Simulation summary

* a-Ga2O3, O atom (bonded to 4 Ga; 1.89 Å from the defect) at interstitial H (charge +1; as a hydroxyl; nearest metals Ga at 2.3 Å, Ga at 2.4 Å, Ga at 2.5 Å, Ga at 2.7 Å and Ga at 3.1 Å): DFT (r2SCAN) (remark: such values missed their lab check; a learned potential made the glass) ¹⁷O quadrupole coupling constant (C_Q) 2.67 MHz, η (EFG) 0.79
* a-HfO2 with a surface OH coverage of 6.7 per nm², reaction HfCl4 → HfCl3* + Cl* at a full inhibitor layer of aniline (bound by aniline + OH* → C6H6N* + H2O; 4.2 per nm²), at a gas pressure of 10 Pa, in a 1.19 nm² simulation cell: transition-state theory on r²SCAN+rVV10 (remark: not checked against measurements; an unconfirmed saddle; one patch of a glass that a learned potential made; other bonds change too; the product can fall back, so it assumes a further step that takes 1 s; with estimated vibrations) log10 of the net turnover frequency in s⁻¹ at 150 °C, neglecting competing reactions -24.5, log10 of the net turnover frequency in s⁻¹ at 250 °C, neglecting competing reactions -22.4, log10 of the net turnover frequency in s⁻¹ at 350 °C, neglecting competing reactions -21.0
* amorphous 3:2:1 indium-gallium-zinc oxide, Ga atom (bonded to 4 O at 1.83 to 1.96 Å), pristine, quenched model 1: LAK on r²SCAN geometries (remark: such values missed their lab check; a learned potential made the glass) gallium-71 quadrupolar coupling C_Q -24.6 MHz
* Ca-deficient perovskite CaTiO3 with 1 Ca-site vacancy and 2 Ca-site La per 8 f.u., most stable arrangement identified, unstressed, Pmm2 (No. 25): DD-PBE0 on r²SCAN+rVV10 geometries (remark: not checked against measurements) calculated bandgap energy 4.02 eV
* H/Si(001)-(2×1), H-covered everywhere but the reaction site, reaction CH3* + H* → CH4(g) (recombinative desorption) at the two atoms of one dimer (Ge-CH3 and Ge-H), in-plane supercell area 2.36 nm²: transition-state theory on RPBE//r²SCAN+rVV10 (remark: r2SCAN+rVV10 missed its lab check on barriers) decadic logarithm of the kinetic constant for passing over the barrier, k in s⁻¹, at 400 °C -3.3, decadic logarithm of the kinetic constant for passing over the barrier, k in s⁻¹, at 600 °C 0.6, decadic logarithm of the kinetic constant for passing over the barrier, k in s⁻¹, at 800 °C 3.0, decadic logarithm of the kinetic constant for passing over the barrier, k in s⁻¹, at 1000 °C 4.7
* Ru(0001) + (2×2)-O_hcp at θ = 1/4, reaction H2 → H* + H* (with one H going to the surface's O), at a gas pressure of 10 Pa, in a 1.01 nm² simulation cell: transition-state theory on rev-vdW-DF2//r²SCAN+rVV10 (remark: r2SCAN+rVV10 missed its lab check on barriers; with estimated vibrations) log10 of the surface reaction rate constant relative to the adsorbed state, k in s⁻¹, T = 250 °C 1.9
* the reaction TaCl5* + AlI3* → AlClI3* + TaCl4* on Al-terminated Al3Ta(110): harmonic transition-state theory on rev-vdW-DF2 (remark: this method missed its lab check on barriers; the path may rise further; a much lower path may exist; only an estimate, as no saddle converged; further bonds break past the saddle) 200 °C forward rate constant per site at unit coverages, log10(k/s⁻¹) -2.4, 300 °C forward rate constant per site at unit coverages, log10(k/s⁻¹) 0.3, 400 °C forward rate constant per site at unit coverages, log10(k/s⁻¹) 2.2
* Au [Fm-3m], H bound to a monovacancy: RPBE on rescaled r²SCAN geometries (remark: not checked against measurements) base-10 logarithm of the number of vacancies per host atom needed to bind half of the hydrogen atoms at 100 °C -4.4, base-10 logarithm of the number of vacancies per host atom needed to bind half of the hydrogen atoms at 400 °C -2.4, base-10 logarithm of the number of vacancies per host atom needed to bind half of the hydrogen atoms at 800 °C -1.5
* reaction HCl* → Cl* + H* on Si-terminated C54-TiSi2(111) precovered with 10.3 Cl per nm², slab cell with a surface area of 1.36 nm²: harmonic transition-state theory on rev-vdW-DF2 (remark: this method missed its lab check on clean surfaces' barriers; the surface itself rearranges; the layer rearranges into a lower form than its reference; an adsorbed state may be short-lived; the layer has a lower arrangement that the search missed; counts from the reactant's rearranged layer; may include a further rebuilding of the surface; the saddle is mainly another motion than the bond's breaking) log10 of the rate constant of the forward reaction in s⁻¹ at 200 °C 4.3, log10 of the rate constant of the forward reaction in s⁻¹ at 300 °C 5.6, log10 of the rate constant of the forward reaction in s⁻¹ at 400 °C 6.5, log10 of the reverse rate constant in s⁻¹ at 300 °C, per site at unit coverages 1.5
* the reaction Al(CH3)2Cl* + ScBr3* → Al(CH3)2BrCl* + ScBr2* on Al/Sc-terminated Al3Sc(111): RPBE//rev-vdW-DF2 (remark: a lower path, on which other bonds change too, may exist; only an estimate, as no saddle converged) ΔE‡ from the separately adsorbed reactants 1.13 eV
* silicon-rich hydrogenated amorphous silicon nitride (SiN:H) with 13% H (modelled as Si52N56H16), one H2O molecule, at one cell's lowest site, centred 2.16 Å from the nearest atom of the undisturbed glass, closest contact H to N 1.86 Å: r²SCAN+rVV10 (remark: not checked against measurements; the glass is a bond-switching model; for the intact gas, which may also react with the glass) solution energy (relative to the free gas, negative if bound) -0.72 eV, zero-point correction to the dissolution energy 0.09 eV
* (11-22) twin interface in TaN (WC type): DFT (r2SCAN) radius of the largest sphere that contains no nucleus 2.39 Å
* amorphous La2Si2O7, reaction Si-O + H2O → Si-OH + H-O of one molecule with one Si-O bond, at one 1.59 Å bond picked for a low transition state, with the attacked Si bonded to 4 O, and the leaving O to 1 Si and 2 La at angles of 105° and 141° to the bond: PBE0-D3(BJ) on r²SCAN+rVV10 geometries (remark: the same calculation in r2SCAN+rVV10 missed its lab check on reaction energies; a learned potential made the glass; other bonds change too; the search is unsure in glasses with a metal; the attacked bond doesn't fully break) ΔE_r with respect to the isolated gas molecule and the empty glass host (exothermic if < 0) -0.30 eV
* bixbyite In2O3 [Ia-3], vacancy on the In sublattice, C2 site of the In sublattice, net charge -3, 1x10^20 defects per cm^3, ignoring scattering by free electrons and holes: PBEsol (partly with r²SCAN force constants) + T-matrix and Boltzmann transport (remark: the same calculation in r2SCAN missed its lab check on dopants that give free carriers; the defect's scattering is probably a little low; the change in the bonds probably reaches beyond the atoms calculated; a lower structure may have been missed; this charge state may not be the stable one) k_L (T = 300 K, boundary scattering length 20 nm) 3.01 W/m·K, k_L (T = 300 K, boundary scattering length 100 nm) 4.66 W/m·K, k_L (T = 300 K, boundary scattering length 1000 nm) 7.51 W/m·K
* the gas-phase dissociative electron attachment e⁻ + Rh(O)H2 → RhH2 + O⁻: PBE0-D3(BJ)//ωB97X-D3(BJ) (remark: not checked against measurements) 0 K thermochemical threshold energy 1.96 eV
* gaseous ZnMe2(SMe2), name: (dimethyl sulfide)dimethylzinc: ωB97M-V//ωB97X-D3(BJ) energy of the relaxed cation relative to the cation at the neutral geometry -0.95 eV
* amorphous organosilica (SiCOH) with a quarter of its siloxane linkages replaced by Si-CH2-Si (represented by Si32C16O48H32), one Kr atom, at the bottleneck of one simulation cell, in a ring of 10 Si, 3 C and 7 O atoms, centered 1.6 Å from the nearest atom of the unperturbed glass, shortest contact Kr–H 2.42 Å: transition-state theory on r²SCAN+rVV10 (remark: not checked against measurements; the glass is a bond-switching model; may hold only below about 10^5 Pa; uncertain by an order of magnitude or more; a real film may be far more permeable) log10 of that cell's dilute-gas permeability in mol/(m s Pa) at 25 °C -39.6
* polar o-HfO2 with 6.25% of the cations replaced by Ti, zero stress, single Hf30Ti2O64 SQS, homogeneous polarization switching via Pbcm, O ions crossing the cation planes: HSE06 on r²SCAN+rVV10 geometries calculated bandgap energy (at the transition state) 4.74 eV
* restructured surface of fluorine-containing amorphous SiO2 following exchange of 1.4 oxygen atoms per nm² for 2 F apiece, removal of one surface atom as SiF4(g), 1.45 nm² slab cell: r²SCAN+rVV10 (remark: not checked against measurements; an upper bound; one patch of a glass that a learned potential made) lowest removal energy found among the sites, with any ligands supplied by the surface 6.80 eV
* YAG (Y3Al5O12), P_O center: hybrid DFT (HSE06) (remark: a further charge may be stable; not checked against measurements) highest stable charge q 5 e, lowest thermodynamically stable charge state -1 e
* amorphous InGaZnO4, O atom (bonded to 1 In, 1 Ga and 1 Zn; 2.97 Å from the defect) at an O vacancy holding one H (charge -1; as H on metal; the missing O was bonded to 3 In and 1 Zn; nearest metals In at 2.1 Å, Zn at 2.3 Å, In at 2.5 Å, In at 2.8 Å and Ga at 3.0 Å): DFT (r2SCAN) (remark: not checked against measurements; a learned potential made the glass; it may ionize in a larger cell; metals trap two of the electrons, and in HSE06 such forms are almost never as stable as charge +1; includes a lasting rearrangement of the glass; without the cell's charged background, about 0.2 eV higher per unit of positive charge; with the core hole its sign may differ) initial-state O 1s core-level binding energy shift relative to the O average in the defect-free film -0.29 eV, O 1s binding energy shift without final-state effects, relative to the same atom in the absence of the defect 0.10 eV
* antipolar orthorhombic (Pbca) HfO2 with Al on 6.25% of the cation sites, compensating vacancies on 1.56% of the O sites and uncompensated vacancies on 1.56% of the O sites, stress-free, one quasi-random Hf30Al2O62 cell: DFT (r2SCAN) (remark: not checked against measurements) smallest of the three pseudocubic lattice parameters 4.994 Å, intermediate-length cell edge in the pseudocubic setting 5.029 Å, largest pseudocubic lattice parameter 5.196 Å
* vacancy-compensated Gd-doped Pca2₁ HfO2, Gd on 12.5% of cation sites and vacancies on 3.12% of O sites, (111) layer strained biaxially by +2%, random alloy modelled by a single Hf28Gd4O62 SQS, no domain walls, long axis as 1 and polarization direction as 3, fluorite taken as the nonpolar reference: DFT (PBEsol) (remark: not checked against measurements; functionals disagree widely) piezoelectric tensor element e33 -0.86 C/m²
* gas-phase reaction Rh(CO)3(NO) → Rh(CO)2(NO) + CO: a collision-limit estimate on ωB97M(2)//PBE0-D3(BJ) (remark: not checked against measurements) log10 of an upper bound on the high-pressure rate constant in s⁻¹ at 200 °C 6.6, log10 of an upper bound on the high-pressure rate constant in s⁻¹ at 300 °C 8.7, log10 of an upper bound on the high-pressure rate constant in s⁻¹ at 400 °C 10.1